Compound  System  Theory  Remark  Hill bulk modulus, B_H [GPa]  G_H [GPa]
polar orthorhombic (Pca21) HfO2 with Ba on 6.25% of the cation sites and W on 6.25% of the cation sites  stress-free, one quasi-random Hf28Ba2W2O64 cell  DFT (PBEsol)  not checked against measurements; uncertain, as one strain is very soft  183  91